Computed values

GGA-PBEsol gives a single Ir adatom at a B step (with a triangular microfacet) of Pt(111) (remark: the same calculation in r2SCAN+rVV10 missed its lab check on metal adatoms; functionals disagree on its spin) a step-foot adsorption energy, E<sub>ads</sub> = E(slab+atom) − E(slab) − E(atom) of -6.657 eV. GGA-PBEsol gives the isolated Ta adatom on Al(111) at an A step (square microfacet) (remark: the same calculation in r2SCAN+rVV10 missed its lab check on metal adatoms; a lower site may have been missed; the adatom is metastable, as it's lower once it enters or rearranges the surface) a step-foot adsorption energy, E<sub>ads</sub> = E(slab+atom) − E(slab) − E(atom) of -6.702 eV.